DFT results

formula, symmetry, functional, result
cubic HfCo2Zn, Fm-3m, r²SCAN, largest spin moment within a sphere 1.18 μB
tetragonal CaYMo2O8, I-4, r2SCAN+U shifted to the HSE06 gap, calculated onset above band gap 0.02 eV; onset of direct absorption at 10 per μm 1.75 eV; direct absorption at 589 nm 1.4 per μm; efficiency of an ideal solar cell 0.5 μm thick by direct absorption 16.9 %
trigonal MnPS3, P-31m, r2SCAN+rVV10, hole mass (in the ab plane) 3.8 m_e; hole mass (along c) 4.5 m_e
monoclinic CsK3U2Te6, C2/m, r2SCAN+rVV10, magnetisation 0.099 T; spin polarisation at Fermi level 100 %